Computed values

compound & system & method & remark & thermochemical threshold energy at 0 K [eV] \\
\hline
the gas-phase ion-pair formation e⁻ + GeH3Cl → GeH2Cl⁺ + H⁻ + e⁻ & - & CCSD(T)//ωB97X-D3(BJ) & not checked against measurements & 10.80 \\
electron-impact ion-pair formation from gas-phase InH$_{2}$(OH$_{2}$) giving InH(OH$_{2}$)⁺ and H⁻ & - & CCSD(T)//ωB97X-D3(BJ) & not checked against measurements & 7.99 \\
gas-phase dissociative ionization e⁻ + Bi(NMe2)2 → Bi(NMe2) + NMe2⁺ + 2 e⁻ & - & B2GP-PLYP-D3(BJ)//ωB97X-D3(BJ) & not checked against measurements; a ground state's spin is unsure; the ion is taken intact, though it has a lower isomer & 10.28 \\
the gas-phase dissociative ionization e⁻ + Cu(acac)(N2) → Cu(N2)⁺ + acac + 2 e⁻ & acac: acetylacetonato & ωB97M-V//ωB97X-D3(BJ) & not checked against measurements & 10.74 \\